DFT results

r2SCAN predicts that Ga_Au in Au4BaBi in F-43m (on 1 of 16 sublattice sites) has a lattice parameter a of 8.224 angstrom, a mean dopant-site bond length (CN = 6) of 2.789 angstrom and a volume change per atom of 0.329 %.